DFT results

* monoclinic Sr2P2S6 (P21/c, monoclinic), (010) surface plane, top layer S, then S: r2SCAN E_surf 0.38 J m⁻²
* monoclinic Mg5ZnO6 (C2/m, monoclinic), Li_Mg defect, Wyckoff position 4g (0, 0.33, 0): r²SCAN with HSE06 band edges (remark: further charges may be stable) ε(0/-1) − E_v 1.12 eV, E_c − ε(0/-1) 4.38 eV
* AgAl3As2Se2 (P-4m2), Se vacancy: r²SCAN with HSE06 band edges luminescence band width at room temperature for capture of a hole by the defect with charge -1 0.26 eV
* tetragonal YOF (P4/nmm), (001) surface, ending in half a plane of F over Y, from the bulk band edges: HSE06 E_vac − E_VBM 7.94 eV
* tetragonal Cu2MgSnTe4 (I-4, tetragonal), (110) surface plane, top layer Te, then CuMg, from the bulk band edges: r²SCAN+rVV10 E_vac − E_VBM 5.25 eV
* simple cubic Bi, (110) surface plane, top layer Bi, then Bi: r²SCAN+rVV10 direction-averaged surface stress (tensile positive) 0.1 N/m
* wurtzite ZnSe (P63mc), F on Se's site: r²SCAN with HSE06 band edges ε(+1/-1) − E_v 1.91 eV, E_c − ε(+1/-1) 0.54 eV
* GaAl3P4 (P-43m), P vacancy: r²SCAN with HSE06 band edges (remark: further charges may be stable) zero-phonon energy for hole capture at a centre of charge 0 1.55 eV, E_rel (h⁺ capture at q = 0) 0.57 eV, avg. phonon energy (h⁺ capture at q = 0) 25 meV, lower-bound estimate of the Huang–Rhys parameter S for hole trapping in charge state 0 22.7, classical hole capture barrier from the configuration coordinate diagram (initial charge 0) 0.43 eV, vertical emission energy for radiative hole capture by the 0 state 0.98 eV
* hexagonal Ta6O13(TeO3)2 (P63/m, hexagonal), V_Te defect: r²SCAN+rVV10 with HSE06 band edges zero-phonon energy for electron capture at a centre of charge +2 2.34 eV, relaxation energy for electron capture in charge state +2 1.55 eV, mean energy of the phonons coupled to electron capture by a center of charge +2 49 meV, lower bound on the Huang–Rhys factor S for electron capture in charge state +2 31.7, classical activation energy for non-radiative electron capture by a centre of charge +2 0.10 eV, vertical emission energy for radiative electron capture by the +2 state 0.79 eV
* beta-NaGaO2, Yb_Na defect: HSE06 (remark: further charges may be stable) ε(+2/+1) − E_v 3.08 eV, E_c − ε(+2/+1) 1.58 eV
* monoclinic LaSbS2Br2 (P21/c, monoclinic), Mg_La defect, crystallographic site 4e, x/a = 0.38, y/b = 0.62, z/c = 0.26: HSE06 ε(+1/-1) − E_v 0.64 eV, E_c − ε(+1/-1) 2.35 eV
* orthorhombic MnTe2 (Pnnm, orthorhombic), (100) surface plane, top layer Te, then Mn: r2SCAN E_surf 0.46 J m⁻²
* orthorhombic As2SO6 (P21212, orthorhombic), V_As defect: r²SCAN+rVV10 with HSE06 band edges (remark: further charges may be stable) zero-phonon energy for electron capture at a centre of charge -2 2.75 eV, relaxation energy for electron capture in charge state -2 1.51 eV, mean energy of the phonons coupled to electron capture by a center of charge -2 53 meV, classical activation energy for non-radiative electron capture by a centre of charge -2 0.25 eV, vertical emission energy for radiative electron capture by the -2 state 1.24 eV, luminescence band width at room temperature for capture of an electron by the defect with charge -2 0.76 eV
* sinoite (Si2N2O), O_N–O_N center: PBE0 (remark: the host may rearrange around O_N–O_N(0); the host may rearrange around O_N–O_N(-1)) ε(0/-1) − E_v 5.57 eV
* MgCd2ZnSe4 (I-4), Li on Cd's site, site 2c at 0 0.5 0.25: r²SCAN+rVV10 with HSE06 band edges (remark: further charges may be stable) zero-phonon energy for electron capture at a centre of charge 0 1.84 eV
* tetragonal LaFe2Ge2 (I4/mmm, tetragonal), (103) surface plane, top layer Fe, then Ge: r2SCAN shift of the outer Fe atoms toward the vacuum, relative to the slab midplane -0.56 Å
* trigonal SrRuTaO6 (P312, trigonal), (11-22) surface plane, top layer O, then SrRuTaO4: r2SCAN sphere-integrated magnetic moment of the topmost ruthenium atoms 0.38 μ_B
* orthorhombic SrIn2O4 (Pnma, orthorhombic), V_Sr defect: r²SCAN with HSE06 band edges (remark: further charges may be stable) zero-phonon energy for electron capture at a centre of charge -1 2.28 eV, relaxation energy for electron capture in charge state -1 0.94 eV, mean energy of the phonons coupled to electron capture by a center of charge -1 48 meV, lower bound on the Huang–Rhys factor S for electron capture in charge state -1 19.8, classical activation energy for non-radiative electron capture by a centre of charge -1 0.47 eV, vertical emission energy for radiative electron capture by the -1 state 1.34 eV
* chalcopyrite MgSiAs2 (I-42d), interstitial As, in the growth that favours it most: r²SCAN with HSE06 band edges formation energy (E_F = E_g/2) 2.58 eV
* orthorhombic MgHf2In3 (Cmmm, orthorhombic), (010) surface plane, top layer MgIn, then Hf: r2SCAN work function Φ 4.20 eV
* rhombohedral CaYNi2 (R3m, rhombohedral): r²SCAN+rVV10 closest Ni–Ni contact distance 2.28 Å, shortest Y–Ni distance 2.82 Å, shortest Ca–Ni distance 3.01 Å
* alpha-quartz SiO2 (P3221, trigonal), As_Si–C_O center: r2SCAN (remark: As_Si–C_O(+4) may not be converged; As_Si–C_O can rearrange into a lower defect; the host may rearrange around As_Si–C_O(+4)) metastable ε(+4/+3) − E_v -0.20 eV
* triclinic In2CrTiF8 (P-1, triclinic), (-111) surface plane, top layer F, then F and F, from the bulk band edges: HSE06 CBM depth below vacuum 3.00 eV
* orthorhombic InSn2SbSe5 (Cmc21, orthorhombic): r²SCAN+rVV10 mean atomic volume 27.4 A^3/atom